DFT results

Calculations on the (010) surface of LiInF4 (space group Pbcn) (against: InP) with band alignment (HSE06, as a correction to r²SCAN+rVV10) yield a conduction-band discontinuity with respect to InP (HSE06 hybrid functional, lowest-energy surface) of 0.22 eV, an E_v(InP) − E_v (HSE06, lowest-energy facet) of 5.05 eV and a HSE06 limiting barrier height for carriers from InP of 0.22 eV.

With band alignment (HSE06, as a correction to r²SCAN+rVV10), we obtain for BeInF5(01-1) surface (space group P-1, no. 2) (against: InP) a conduction-band discontinuity with respect to InP (HSE06 hybrid functional, lowest-energy surface) of -0.36 eV, an E_v(InP) − E_v (HSE06, lowest-energy facet) of 6.67 eV and a HSE06 limiting barrier height for carriers from InP of -0.36 eV.